## monoclinic PbGe2Te3 (space group #8), -1% (001) biaxial strain
r2SCAN results
energy relative to the unstrained cell: 0.948 meV/atom
mean in-plane stress, positive in tension: -0.497 GPa